YGaGe(112̄0) surface (space group P3m1), 4.1 Å thin film; DFT-LDA; density of states within about 0.2 eV of the Fermi energy 0.600 states/eV per atom
barium monosilicide(010) surface (space group Pnma), 10.2 Å thin film; vdW-DF-cx; density of states within about 0.2 eV of the Fermi energy 0.878 states/eV per atom